| formula | space group | case | functional | remark | result |
|---|---|---|---|---|---|
| tetragonal CuAl2 (copper dialuminide) | I4/mcm | dissolved Ag, chemical potentials bounded by the elemental phases or spontaneous vacancy formation, competing compounds not considered | optB86b-vdW on r²SCAN geometries | the same calculation in r2SCAN missed its lab check | equilibrium activation energy of diffusion by Al vacancies, from its most stable site (Cu-rich) 1.57 eV; equilibrium activation energy of diffusion by Al vacancies, from its most stable site (Al-rich) 2.13 eV |
| cubic Al3Sc (scandium trialuminide) | Pm-3m | dissolved Ir, chemical potentials bounded by the elemental phases or spontaneous vacancy formation, competing compounds not considered | optB86b-vdW on r²SCAN geometries | the same calculation in r2SCAN missed its lab check | equilibrium activation energy of diffusion by Al vacancies, from its most stable site (Al-rich) 3.35 eV; equilibrium activation energy of diffusion by Al vacancies, from its most stable site (Sc-rich) 2.71 eV |